Calculated properties

crystal & symmetry & system & method & specific surface energy [J/m²] \\
\hline
Na$_{3}$Cd$_{11}$ & Immm & (001) surface plane & r2SCAN+rVV10 & 0.65 \\
Hf$_{2}$TcAl & Fm-3m & (111) surface plane & DFT (r2SCAN) & 2.14 \\